DFT results

| formula | space group | method | result |
|---|---|---|---|
| TiRuS3 | P-1 | r2SCAN+rVV10 | volumetric mass density 4.87 g/cm³; energy relative to competing phases 27 meV/atom; atomisation energy per atom 5.31 eV per atom |
| triclinic MoCoNi2O6 | P-1 | r2SCAN+U | volume 10 Å³/atom |